{"compound": "RuAl(110)/Pca2_1-Hf0.5Zr0.5O2(001)/RuAl(110) heterostructure under short-circuit boundary conditions", "system": "8 cation planes thick, ordered alloy, CsCl-type RuAl strained to fit the film, abrupt single-domain model, polarization counted from cubic fluorite, with 1/2 O removed and 1/2 F added for each outermost cation at its top interface, at the top electrode", "method": "LDA on r2SCAN+rVV10 geometries", "remark": "the same calculation in r2SCAN+rVV10 missed its lab check; includes any change in the interface's bonding", "change in the electron barrier on polarization switching (pointing away from the electrode minus toward it) [eV]": -0.67}